Simulation summary

Compound, Case, Method, Remark, Result
Ta(110) with a terrace F coverage of 0.8 nm⁻², "etch step *TaOF + *F → TaOF2(g) (the Ta is an adatom, and takes F from the terrace), 1.23 nm² supercell", r2SCAN+rVV10, not checked against measurements; its electronic state is in doubt; the open-shell product is less sure; the product is barely a minimum, desorption energy of the product molecule 4.52 eV
clean anatase TiO2(101) surface, "etch step *Ti + *OH + HBr(g) → *Ti-Br + H2O(g) (HBr turning OH into H2O; once the site has reacted with 1 HBr), cell area 1.16 nm²", HSE06-D3(BJ)//r2SCAN+rVV10, not checked against measurements; includes a rearrangement after desorption, desorption energy E_des of the volatile product 0.71 eV
a-Al2O3 surface at a coverage of 7.2 F nm⁻², "etch step *AlF2 + *O + HF(g) + H2O(g) → *AlF2-F + *O-H + H2O(g), where F is shared with Al (HF splitting its H-F bond over AlF2 and O, with H2O as the proton's relay), starting site geometry: one Al bound to F (1.65 Å), F (1.72 Å), O (1.79 Å) and O (1.82 Å), cell area: 1.11 nm²", rev-vdW-DF2//r2SCAN+rVV10, "not checked against measurements; a better way to the gas may need less; one patch of a glass that a learned potential made; one site of one small amorphous model; other bonds change too; the surface is metastable, as it has a lower form", desorption energy E_des of the volatile product 0.97 eV
clean (110) surface of InP, "etch step *PH2 + *PH → *P + PH3(g) (PH3 forming from PH2 and a neighbouring PH; once the site has reacted with 3 HF), 1.47 nm² supercell", r2SCAN+rVV10, not checked against measurements; a better way to the gas may need less; the reference surface relaxed to a lower form, desorption energy of the product molecule 1.09 eV
beta-Si3N4 (0001) surface bearing 6.0 NH2 and 6.0 NH per nm², "etch step (*N)2TiF2 + HF(g) + H2O(g) → (*N)TiF3 + *NH + H2O(g) (HF breaking the Ti-N back bond, with H2O as the proton's relay; once the site has reacted with 1 HF; Ti in place of the reacting Si atom; the site also has a dative bond to *NH2), 1.50 nm² supercell", ωB97M-V//r2SCAN+rVV10, not checked against measurements; a better way to the gas may need less, desorption energy of the product molecule 0.50 eV
"AlN(10-10), with one F on each top Al and one H on each top N", "etch step *Al + *NH2 + HBr(g) → *Al-Br + NH3(g) (HBr turning NH2 into NH3; once the site has reacted with 1 HBr), 0.93 nm² cell", HSE06-D3(BJ)//r2SCAN+rVV10, not checked against measurements; includes a rearrangement after desorption; includes the relief of any strain from the step before; the reference surface relaxed to a lower form, desorption energy E_des of the volatile product -2.04 eV
amorphous Ta2O5 with 4.7 OH per nm², "etch step *Ta + *OH + HI(g) → *Ta-I + H2O(g) (HI turning OH into H2O), at a site with one Ta that starts bonded to O at 1.86, O at 1.90, O at 1.93, O at 1.97, O at 2.16 and O at 2.17 Å, 1.27 nm² cell", r2SCAN+rVV10, "not checked against measurements; a better way to the gas may need less; one patch of a glass that a learned potential made; the surface is metastable, as it has a lower form", desorption energy E_des of the volatile product 0.26 eV
W(110) with 0.9 Br per nm² on its terrace, "etch step *WBr4 + *Br → WBr5(g) (the W is an adatom, and takes Br from the terrace), 1.13 nm² cell", r2SCAN+rVV10, not checked against measurements; its electronic state is in doubt; the open-shell product is less sure, ΔE_des of the volatile product from its most stable adsorbed configuration located 6.70 eV
"GaN(0001), with OH on three in four of the top Ga atoms and H2O on the rest", "reaction O-H* + Ti(NMe2)4 → O-Ti(NMe2)3* + HNMe2 (first ligand exchange), 1.05 nm² cell", rev-vdW-DF2//r2SCAN+rVV10, not checked against measurements; includes a rearrangement after desorption; other bonds change too; the polar slab has an unscreened field, desorption energy E_des (gaseous product) -0.96 eV
TiN(111) capped by a complete NH layer occupying the next N layer's sites, "reaction N-H* + Hf(NEtMe)4 → N-Hf(NEtMe)3* + HNEtMe (first ligand exchange), 0.93 nm² supercell", r2SCAN+rVV10, not checked against measurements; includes a rearrangement after desorption, desorption energy E_des (gaseous product) -0.66 eV
bare bixbyite In2O3(111), "etch step *OH + *OH → *O + H2O(g) (H2O forming from OH and a neighbouring OH; once the site has reacted with 2 HCl), 1.78 nm² cell", RPBE//r2SCAN+rVV10, not checked against measurements; a better way to the gas may need less; the product is barely a minimum, desorption energy E_des of the volatile product 0.59 eV
Ru(10-10) with a terrace Br coverage of 1.1 nm⁻², "etch step *RuBr + *Br → RuBr2(g) (the Ru is an adatom, and takes Br from the terrace), 0.92 nm² supercell", rev-vdW-DF2//r2SCAN+rVV10, not checked against measurements; a structure isn't fully relaxed; its electronic state is in doubt; r2SCAN+rVV10's magnetism here may be an artefact; the open-shell product is less sure, desorption energy of the product molecule 6.73 eV
α-quartz SiO2(10-10) surface with 7.6 vicinal Si-OH groups per nm², "etch step (*O)3SiF + HF(g) + HF(g) → (*O)2SiF2 + *OH + HF(g) (HF breaking the Si-O back bond, with a second HF as the proton's relay), cell area 1.31 nm²", r2SCAN+rVV10, not checked against measurements; a better way to the gas may need less; the reference surface relaxed to a lower form, desorption energy E_des of the volatile product 0.35 eV
Si(111) with one H on each top Si atom, "etch step (*Si)SiI3 + I(g) → *Si• + SiI4(g) (I• breaking the last Si-Si back bond; once the site has reacted with 2 HI), 1.15 nm² supercell", HSE06-D3(BJ)//r2SCAN+rVV10 with a ωB97M-V cluster correction, not checked against measurements; other bonds change too; the path was followed in a higher electronic state, desorption energy of the product molecule 0.66 eV
Ge(111) with one H on each top Ge atom, "etch step (*Ge)GeCl3 + Cl(g) → *Ge• + GeCl4(g) (Cl• breaking the last Ge-Ge back bond; once the site has reacted with 2 HCl), 1.25 nm² supercell", RPBE//r2SCAN+rVV10, not checked against measurements; its electronic state is in doubt, desorption energy of the product molecule -0.28 eV
"WO3(001) (monoclinic phase, bare surface)", "etch step *W + *OH + HBr(g) → *W-Br + H2O(g) (HBr turning OH into H2O; once the site has reacted with 1 HBr), 1.08 nm² supercell", rev-vdW-DF2//r2SCAN+rVV10, not checked against measurements; a better way to the gas may need less, desorption energy of the product molecule 1.02 eV
"m-HfO2(-111) carrying 2.3 terminal OH/nm², 2.3 bridging OH/nm² and 2.3 H2O/nm²", "reaction O-H* + ZrCp(NMe2)3 → O-Zr(C5H5)(NMe2)2* + HNMe2 (first ligand exchange), 1.31 nm² supercell", rev-vdW-DF2//r2SCAN+rVV10, not checked against measurements; includes a rearrangement after desorption, desorption energy E_des (gaseous product) -0.37 eV
"(100) surface of Si0.5Ge0.5 whose dimers each carry OH on silicon and H on germanium, on alternate sides of the row", "etch step (*GeH)(*Si)2Si(OH) + HF(g) + HF(g) → (*GeH)(*Si)SiF(OH) + *SiH + HF(g) (HF breaking the Si-Si back bond, with a second HF as the proton's relay), attack on the 2.35 Å bond of Si, initial distances to O, Si, Si and Ge of 1.66, 2.35, 2.36 and 2.47 Å respectively, 1.22 nm² slab cell", HSE06-D3(BJ)//r2SCAN+rVV10 with a ωB97M-V cluster correction, not checked against measurements; a better way to the gas may need less; one random arrangement of the alloy, desorption energy E_des of the volatile product 0.49 eV
"ZrO2(001) (monoclinic phase, bare surface)", "etch step *OH + *OH → *O + H2O(g) (H2O forming from OH and a neighbouring OH; once the site has reacted with 2 HBr), 1.07 nm² supercell", r2SCAN+rVV10, "not checked against measurements; the product is barely a minimum; the surface is metastable, as it has a lower form", desorption energy of the product molecule 1.29 eV